Computed values

| Crystal | System | Functional | Remark | Dissociation energy at 0 K [eV] |
|---|---|---|---|---|
| gas-phase reaction SiBrI⁻ → SiI⁻ + Br | - | ωB97M-V//ωB97X-D3(BJ) | not checked against measurements | 3.74 |
| gas-phase dissociation InCl2(NEtMe)⁺ → InCl2⁺ + NEtMe | - | ωB97M-V//ωB97X-D3(BJ) | not checked against measurements; the ion is at best metastable | 2.53 |
| gas-phase dissociation CH3CO⁻ → CH2=C=O + H⁻ | parent molecule: acetyl radical | ωB97M-V//ωB97X-D3(BJ) | not checked against measurements | 1.39 |
| the gas-phase dissociation GaFBr2⁺ → GaFBr⁺ + Br | - | ωB97M-V//ωB97X-D3(BJ) | not checked against measurements | 1.00 |
| [Rh(NH₃)]⁺ → [NH₃]⁺ + Rh (gas phase) | - | ωB97M-V//ωB97X-D3(BJ) | not checked against measurements; a ground state's spin is unsure; an atom's spin-orbit lowering may be too small | 5.16 |
| gas-phase dissociation SbH2(OMe)⁺ → SbH2⁺ + OCH3 | - | ωB97M-V//ωB97X-D3(BJ) | not checked against measurements | 2.27 |
| gas-phase fragmentation of CF₂ClI⁺ to Cl⁺ and neutral CF₂I | - | ωB97M-V//ωB97X-D3(BJ) | not checked against measurements | 6.39 |
| the gas-phase dissociation SnEtCl2⁺ → SnEtCl⁺ + Cl | - | ωB97M-V//ωB97X-D3(BJ) | not checked against measurements | 3.08 |
| the gas-phase dissociation HfCp2F⁺ → HfCpF⁺ + Cp | - | ωB97M-V//ωB97X-D3(BJ) | not checked against measurements | 5.21 |
| the gas-phase dissociation ZrCl2Br⁻ → ZrCl2 + Br⁻ | - | ωB97M-V//ωB97X-D3(BJ) | not checked against measurements; a ground state's spin is unsure; spin-contaminated | 2.74 |
| unimolecular decomposition GeClBr₂⁻ → Cl⁻ + GeBr₂ in vacuum | - | ωB97M-V//ωB97X-D3(BJ) | not checked against measurements | 2.29 |
| gas-phase dissociation SiF3(NHMe)⁻ → SiF3 + NHMe⁻ | - | ωB97M-V//ωB97X-D3(BJ) | not checked against measurements; the ion is at best metastable; a dipole-bound anion wouldn't show in this basis | 3.63 |
| gas-phase dissociation Hthd⁻ → (CH3)3CCCHC(O)C(CH3)3⁻ + OH | parent molecule: 2,2,6,6-tetramethyl-3,5-heptanedione (enol) | ωB97M-V//ωB97X-D3(BJ) | not checked against measurements; more diffuse functions might bind the anion more; the ion is at best metastable; a dipole-bound anion wouldn't show in this basis | 3.63 |
| gas-phase dissociation InH3(NCMe)⁺ (in loosely held pieces) → InH2(NCMe) + H⁺ | NCMe: acetonitrile | ωB97M-V//ωB97X-D3(BJ) | not checked against measurements | 8.17 |
| unimolecular decomposition ZrOBr₂⁻ → O⁻ + ZrBr₂ in vacuum | - | ωB97M-V//ωB97X-D3(BJ) | not checked against measurements | 8.22 |
| gas-phase dissociation Mo(cod)(CO)2⁺ → Mo(cod)(CO)⁺ + CO | cod: 1,5-cyclooctadiene | ωB97M-V//ωB97X-D3(BJ) | not checked against measurements; far from the other functionals | 1.30 |